DFT results

| compound | symmetry | system | theory | unit cell dimension a [Å] | lattice parameter b [Å] | length of lattice vector c [Å] | crystal density [g/cm³] | avg. NN distance r_NN [Å] |
|---|---|---|---|---|---|---|---|---|
| Mg2Mn2S3Te | Cm | parallel magnetic moments | DFT (PBEsol) | 7.098 | 4.098 | 13.50 | 3.283 | 2.452 |